First-principles data

gaseous GeMe3(OCH2CF3)⁻, doublet, anion of: trimethyl(2,2,2-trifluoroethoxy)germane; ωB97X-D3(BJ) (remark: the ion is at best metastable); max. bond angle C-Ge-O 163 degrees